First-principles data

Calculations on trigonal CaAgCrF6 (P-31c) with r2SCAN+U shifted to the HSE06 gap yield a refractive index n (λ → ∞) of 1.53, a high-frequency dielectric constant of 2.35, an index of refraction at 589 nm of 1.55, a long-wavelength birefringence of 0.028, a birefringence at 589 nm of 0.029 and a ν_d of 54. With r2SCAN meta-GGA, we obtain for tetragonal ScNbGe (P4/nmm) a ħω_p of 3.68 eV, a r.m.s. Fermi speed of 4.74 ×10⁵ m/s, a ρ·λ of 19.0 ×10⁻¹⁶ Ω m², a minimum plasma energy ħω_p of 2.75 eV, a maximum plasma frequency of 4.07 eV and a ρλ along the most favorable axis of 16.6 ×10⁻¹⁶ Ω m². With r2SCAN meta-GGA, we obtain for YAu2Al4Si (P4/nmm) a number of electrons in occupied 3p states per Si atom of 3.2 and an occupied Si 3p band center relative to the Fermi level of -3.90 eV. With r2SCAN meta-GGA, we obtain for TaFe2B2 (P21/m) a closest B–B contact distance of 1.82 Å, a Fe–B nearest-neighbor distance of 2.00 Å and a Ta–B nearest-neighbor distance of 2.47 Å. With r2SCAN+rVV10, we obtain for Cu2Te (C2/m) an elastic stiffness constant C46 of -5.2 GPa. Calculations on orthorhombic SrAg2Ga (Pnma) with r2SCAN meta-GGA yield a V_zz(Ga) of 5.16 ×10²¹ V/m², a η_Q(Ga) of 0.04, a Ga quadrupolar coupling magnitude of 21.3 MHz and a position of the highest-frequency peak in the gallium NQR spectrum of 10.7 MHz. With r2SCAN meta-GGA, we obtain for orthorhombic Fe7Co (Pmmm) a local magnetic moment on Co of 1.91 μB. With r2SCAN meta-GGA, we obtain for rhombohedral Rb2Np3ZrO12 (R-3m) a magnetic moment per atom of 0.00 μB/atom.